{"compound": "Si dangling bond back-bonded to three Si atoms near the HfO2/Si(001) interface", "system": "0.7 Å into the Si from interface 2, the lower (001) face of Si against HfO2, total charge +1, reaction: Si-H + H in a bond of the channel → bare Si + H2", "method": "HSE06", "remark": "one path at one site in one model; this method missed its lab check", "IS energy vs. isolated DB⁰ + H2(g) + h⁺ at the Si VBM [eV]": -0.41, "energy at the top of the reaction barrier, taking an isolated uncharged dangling bond plus free H2 plus a hole at the silicon valence-band top as zero [eV]": 0.50, "product-state energy referenced to the neutral dangling bond alone, gaseous H2 and a hole at the valence band edge of Si [eV]": 0.07}
{"compound": "silicon dangling bond with two Si neighbors and one O neighbor, near the interface of a HfO2/SiO2 bilayer on Si(001)", "system": "0.5 Å into the Si from interface 4, the lower (001) face of Si against SiO2, total charge +1, reaction: Si-H + H in a bond of the channel → bare Si + H2", "method": "r2SCAN", "remark": "one path at one site in one model; the same calculation in HSE06 missed its lab check", "IS energy vs. isolated DB⁰ + H2(g) + h⁺ at the Si VBM [eV]": -0.47, "energy at the top of the reaction barrier, taking an isolated uncharged dangling bond plus free H2 plus a hole at the silicon valence-band top as zero [eV]": 0.72, "product-state energy referenced to the neutral dangling bond alone, gaseous H2 and a hole at the valence band edge of Si [eV]": -0.15}